Calculated properties

## S2 Sn1 Sr1 in R-3m, #166
r2SCAN+rVV10 results
density ρ: 4.30 g/cc
E_hull (compound itself excluded from the hull): 101 meV/atom
E_coh: 4.30 eV per atom

## RbCu2PaS4 in Cmcm, (001) surface
r2SCAN results
remark: may be polar
surface energy per unit area: 0.49 J/m^2

## H3 Ru22 in P21/m, #11
r2SCAN results
density ρ: 11.96 g/cc
E_hull (compound itself excluded from the hull): 71 meV/atom
E_coh: 5.74 eV per atom
density of states at the Fermi energy: 0.75 per eV per atom

## N6 Re4 V3 in P-6m2, #187
PBEsol results
shear elastic modulus: 248 GPa
Young's modulus E: 613 GPa

## Ba1 N2 Zn2 in Pnma, #62
r2SCAN results
magnetic moment: 0.00 μ_B/atom

## LiZrIrSi in F-43m, (111) surface
PBEsol results
remark: may be polar
surface energy per unit area: 1.77 J/m^2

## B1 H1 P1 in P-3m1, #164, point defect Si_P
the study of a defect (r2SCAN+rVV10, against HSE06's band edges) results
E_form (mid-gap Fermi level, growth conditions favoring the defect): 0.71 eV

## Ba3 Ge1 O1 in Im-3, #204
r2SCAN+rVV10 results
Wulff-averaged surface energy: 0.57 J/m^2
Wulff area fraction of the main facet family: 98 %
equilibrium crystal shape (ECS) flatness: 1
elongation of the Wulff shape: 1
sphericity (Wulff construction): 0.91
formation energy of a 5-nanometer particle: -1.403 eV per atom

## Ga2 K1 Lu1 S5 in P-4m2, #115
r2SCAN+rVV10 results
average volume per atom: 22.4 Å3/atom

## Al1 Mg1 O4 V1(110) in Imma, #74
r2SCAN results
remark: on (110), C next to V, H to O and V
E_a(CH4(g) dissociative adsorption, r2SCAN): 0.72 eV
dissociation barrier of adsorbed CH4 (r2SCAN): 0.93 eV
CH4 dissociation TS energy (r2SCAN): 0.72 eV

## S1 Si1 Te1 in P-1, #2
r2SCAN+D4 results
magnetic moment: 0.00 μ_B/atom

## Ir2 Zn1 Zr1 in P4/mmm, #123
r2SCAN results
average volume per atom: 15.5 Å3/atom